First-principles data

Th2SiGeSe2 (Immm) by PBEsol (remark: doubtful: the cell and its end members may not have kept one structure) → enthalpy of mixing ΔH_mix from the I4/mmm end members ThSiSe and ThGeSe 2.782 meV/atom